{"compound": "C₈H₅CuN₂O₂", "space_group": "P2₁/c", "method": "r²SCAN+rVV10", "nearest neighbours (N–H) [Å]": 1.02, "nearest neighbours (C–H) [Å]": 1.08, "nearest neighbours (C–O) [Å]": 1.25, "nearest neighbours (C–N) [Å]": 1.33, "nearest neighbours (C–C) [Å]": 1.38, "nearest neighbours (Cu–N) [Å]": 1.89}
{"compound": "Sc₃Zr₂Zn₃", "space_group": "Immm", "method": "DFT-r2SCAN", "states at the Fermi level per eV per atom of its element (Sc 3d)": 0.88, "states at the Fermi level per eV per atom of its element (Zr 4d)": 0.71, "states at the Fermi level per eV per atom of its element (Zn 3d)": 0.014}